Mg2YSi2 (space group P4/mmm), -0.8% biaxial strain in the (001) plane / HSEsol / volume per atom: 19.4 Å3/atom